DFT results

[HSE06] near-interface Si dangling bond (N3 backbonds) + SH, Si3N4 on polar GaN, N-face (000-1) GaN/a-Si3N4 interface 2, 1.0 Å into the Si3N4 (remark: one site in one model; this method missed its lab check): isotropic 14N hyperfine parameter at the most spin-polarized atom in charge state +1 = 28.4 MHz
[HSE06] V_Ga + H near the Al2O3/GaN(0001) interface, 3.4 Å from the Al2O3/Ga-face GaN(0001) interface (interface 1), on the GaN side (remark: one site in one model; this method missed its lab check): isotropic 14N hyperfine parameter at the most spin-polarized atom in charge state +1 = 34.1 MHz
[HSE06] N on O's site near the interface of amorphous Al2O3 on amorphous InGaZnO4, 1.4 Å into the amorphous Al2O3 from interface 2, at a site bonded to 3 Al (remark: one site in one model; this method missed its lab check): isotropic 14N hyperfine parameter at the most spin-polarized atom in charge state +2 = 33.0 MHz
[HSE06] O-site N near the a-HfO2/a-In3GaZn2O8 interface, mixed Ga/In/Zn coordination (1/2/1), 6.4 Å inside a-In3GaZn2O8 from interface 1 (remark: one site in one model; this method missed its lab check): isotropic 14N hyperfine parameter at the most spin-polarized atom in charge state +3 = 23.3 MHz
[HSE06] N on O's site near the interface of SiO2 on the polar faces of Al0.25Ga0.75N, 5.5 Å into the amorphous SiO2 from interface 2, the N face, (000-1), of Al0.25Ga0.75N against SiO2, at a site bonded to 2 Si (remark: one site in one model; this method missed its lab check): isotropic 14N hyperfine parameter at the most spin-polarized atom in charge state +2 = 28.9 MHz
[HSE06] Ga_Si near the SiO2/Si3N4 interface, distance to interface 2 = 1.1 Å, in a-SiO2, nearest neighbors 1 × N, 3 × O (remark: one site in one model; this method missed its lab check): isotropic 14N hyperfine parameter at the most spin-polarized atom in charge state 0 = 24.5 MHz